Simulation summary

Q: What does harmonic transition-state theory on RPBE//rev-vdW-DF2 give for the elementary step CH3CH2OH* → CH2CH2OH* + H* on CH2CHCH2-covered Ru(0001) with 2.9 preadsorbed CH2CHCH2 per nm² (A = 1.02 nm²)?
A: The log10 of the backward rate constant in s⁻¹ (300 °C, per site at unit coverages) is 5.3.